DFT (r2SCAN) run on Zn0.933Ca0.067Se (F-43m, #216), random substitutional alloy finished: average first-neighbour Zn–Se interatomic distance = 2.46 Å, average first-neighbour Ca–Se interatomic distance = 2.76 Å
hybrid DFT (HSE06) run on zincblende gallium(III) arsenide, H_i-H_i associate finished: pair binding energy (EF at the VBM, energy released on pairing) = 0.43 eV, pair binding energy (EF at midgap, energy released on pairing) = 1.78 eV, pair binding energy (EF at the CBM, energy released on pairing) = 1.37 eV, pair binding energy (neutral defects, energy released on pairing) = 3.13 eV
hybrid DFT (HSE06) run on Sr3Cu2O5 (Immm), (001) surface, ending in O over Sr, from the bulk band edges finished: E_vac − E_VBM = 3.99 eV
RPA+ on HSE06's orbitals run on diamond-cubic silicon, Li diffusing interstitially, q = +1 finished: 3D migration barrier = 0.64 eV
r²SCAN with HSE06 band edges run on rutile GeO2 (P42/mnm), Sb on Ge's site, in the growth that favours it most finished: defect formation energy of the +1 charge state for EF at the valence band edge = -1.96 eV, defect formation energy of the 0 charge state for EF at the valence band edge = 1.76 eV
r²SCAN with HSE06 band edges run on Al1 Lu3 O6 (Cmc21, #36), H_i, at the chemical potential limit most favorable to the defect finished: defect formation energy of the +1 charge state for EF at the valence band edge = -1.41 eV, defect formation energy of the -1 charge state for EF at the valence band edge = 5.21 eV
DFT (r2SCAN) run on Hg3BeS4 (I-42m), (110) surface, ending in HgBeS2 over S and, on the other side, ending in S over 2 Hg finished: mean surface energy γ = 0.32 J/m^2, E − E_VBM of occupied surface states = 0.14 eV, mean direction-averaged surface stress (tensile positive) = 0.3 N/m
hybrid DFT (HSE06) run on Al1 Ga1 In1 Sb3 (Imm2, #44), Si_Ga finished: (+/0) defect level above the top of the valence band = 0.95 eV, (+/0) defect level below the bottom of the conduction band = 0.00 eV
hybrid DFT (HSE06) run on C1 Ca1 O5 Te1 (Pbca, #61), (111) surface, outermost layer O, subsurface 3 O, from the bulk band edges finished: EA = 1.81 eV
DFT (r2SCAN) run on Tb3NiSi2 (Pnma), (001) surface, ending in Tb over Si finished: direction-averaged surface stress (tensile positive) = 1.0 N/m
DFT (r2SCAN) run on Cr0.5Mo0.5 (Im-3m, #229), random substitutional alloy finished: enthalpy of mixing = 122.1 meV per atom, symmetric Margules parameter W = 0.488 eV per shared site, density = 8.58 g/cm3, departure of the cell volume from Vegard's law (positive if larger) = 0.3 %
r²SCAN+rVV10 run on P1 S4 Sn1 Tl1 (Pna21, #33), (100) surface, outermost layer 2 S, subsurface P finished: displacement of surface sulfur atoms away from the middle of the slab = -0.15 Å
r²SCAN on a learned potential's paths run on B2 Ba1 Rh2 (I4/mmm, #139), B diffusing interstitially, path: the easiest that leads in all three directions finished: activation energy for migration in all three dimensions = 2.52 eV
r²SCAN with HSE06 band edges run on HfO2 (Pca21), Si on O's site, site 4a at 0.13 0.43 0.36 (remark: further charges may be stable) finished: (4+/2+) defect level above the top of the valence band = 3.34 eV, (4+/2+) defect level below the bottom of the conduction band = 2.74 eV, (2+/+) defect level above the top of the valence band = 3.89 eV, (2+/+) defect level below the bottom of the conduction band = 2.19 eV, (+/0) defect level above the top of the valence band = 3.91 eV, (+/0) defect level below the bottom of the conduction band = 2.17 eV
r²SCAN+rVV10 with HSE06 band edges run on In1 Sb1 Se1 (Pm, #6), N_Se, at (0.6, 0, 0.86), Wyckoff 1a finished: zero-phonon line for electron capture in charge state 0 = 1.09 eV, relaxation energy for electron capture in charge state 0 = 0.12 eV, PL peak position for radiative electron capture by the 0 charge state = 0.97 eV, emission bandwidth at room temperature for electron capture by a center of charge 0 = 0.18 eV
DFT (r2SCAN) run on wurtzite gallium(III) nitride (P63mc, #186), Li_Ga-Al_Ga associate finished: pair binding energy (Al_Ga[0] + Li_Ga[+] ⇌ (Al_Ga–Li_Ga)[+], energy released on pairing) = -0.01 eV, pair binding energy (Al_Ga[0] + Li_Ga[0] ⇌ (Al_Ga–Li_Ga)[0], energy released on pairing) = 0.03 eV, pair binding energy (Al_Ga[0] + Li_Ga[-] ⇌ (Al_Ga–Li_Ga)[-], energy released on pairing) = 0.04 eV, pair binding energy (Al_Ga[0] + Li_Ga[2-] ⇌ (Al_Ga–Li_Ga)[2-], energy released on pairing) = 0.04 eV
hybrid DFT (HSE06) run on HfZrO4 (Pc), Al on Hf's site next to La on Zr's site, an ordered alloy (remark: the host may rearrange around Al_Hf–La_Zr(+1); a lower state of Al_Hf–La_Zr(+1) may be missing; Al_Hf–La_Zr can rearrange into a lower defect) finished: M_tot (q = +1) = 1 Bohr magnetons
DD-RSH-CAM run on Ag2InBS4 (I-4), Ag vacancy, site 2c at 0 0.5 0.25 finished: (0/-) defect level above the top of the valence band = 0.11 eV, (0/-) defect level below the bottom of the conduction band = 2.41 eV
r²SCAN with HSE06 band edges run on NdGa3(BO3)4 (neodymium gallium borate) (R32, #155), Be_B, 9e (0.44, 0, 0.5), under optimal growth conditions for forming this defect (remark: further charges may be stable) finished: E_form (EF at midgap) = 0.52 eV
DFT (r2SCAN) run on Rh1 Sm1 Zn1 (Pnma, #62), (001) surface, outermost layer Sm, subsurface Rh finished: direction-averaged surface stress (tensile positive) = 1.2 N/m
hybrid DFT (HSE06) run on popovite (Cu5O2(AsO4)2), (001) surface, outermost layer Cu, subsurface O, from the bulk band edges finished: E_vac − E_VBM = 7.37 eV
r²SCAN with HSE06 band edges run on delafossite CuAlO2 (R-3m), Mg on Cu's site finished: emission linewidth at room temperature for hole capture by the 0 charge state = 0.37 eV
r²SCAN with HSE06 band edges run on Cu2GeS3 (Imm2), Ge on S's site, site 2b at 0 0.5 0.26, in the growth that favours it most (remark: further charges may be stable) finished: defect formation energy of the 0 charge state for EF at the valence band edge = 0.75 eV, defect formation energy of the -1 charge state for EF at the valence band edge = 1.58 eV, defect formation energy of the -2 charge state for EF at the valence band edge = 2.68 eV
DFT (r2SCAN) run on gamma0-lithium zinc silicate, (010) surface, outermost layer LiZnO2, subsurface SiO finished: displacement of surface oxygen atoms away from the middle of the slab = -0.13 Å, displacement of surface lithium atoms away from the middle of the slab = -0.23 Å, displacement of surface zinc atoms away from the middle of the slab = -0.47 Å
hybrid DFT (HSE06) run on Ag1 Cd2 In1 Se4 (I-42m, #121), In_Cd finished: (+/0) defect level above the top of the valence band = 1.18 eV, (+/0) defect level below the bottom of the conduction band = 0.01 eV
r²SCAN+rVV10 with HSE06 band edges run on O9 Te4 (R-3, #148), Vac_Te, frac. coords [0.02, 0.28, 0.58], Wyckoff symbol 18f (remark: further charges may be stable) finished: (3+/2+) defect level above the top of the valence band = 0.49 eV, (3+/2+) defect level below the bottom of the conduction band = 3.09 eV, (2+/+) defect level above the top of the valence band = 1.12 eV, (2+/+) defect level below the bottom of the conduction band = 2.45 eV, (+/0) defect level above the top of the valence band = 1.20 eV, (+/0) defect level below the bottom of the conduction band = 2.37 eV
DFT (r2SCAN) run on Ga1 Mg2 (P-62c, #190), (0001) surface, outermost layer Mg3Ga, subsurface Ga and, on the other side, outermost layer Ga, subsurface 3 Mg finished: mean surface energy γ = 0.79 J/m^2, mean direction-averaged surface stress (tensile positive) = 0.1 N/m
r²SCAN+rVV10 run on KMnAs (P4/nmm), (001) surface, ending in K over As, from the bulk band edges (remark: The ionisation energy lies outside the usual range, so it may be wrong) finished: EA = 0.31 eV
hybrid DFT (HSE06) run on Ta2V0.083Ni0.917O6 (P42/mnm, #136), random substitutional alloy finished: calculated band gap = 1.62 eV
DFT (r2SCAN) run on Mn1 N3 U2 (Immm, #71), (001) surface, outermost layer N, subsurface U finished: surface energy σ = 1.61 J/m^2
r²SCAN with HSE06 band edges run on wurtzite aluminum nitride, Ti_Al finished: (+/0) defect level above the top of the valence band = 3.90 eV, (+/0) defect level below the bottom of the conduction band = 1.70 eV, (0/-) defect level above the top of the valence band = 5.02 eV, (0/-) defect level below the bottom of the conduction band = 0.58 eV
DFT (r2SCAN) run on Gd3CdAlS7 (P63), (11-20) surface, ending in Gd over GdS3, S, Gd and S finished: displacement of surface gadolinium atoms away from the middle of the slab = -0.49 Å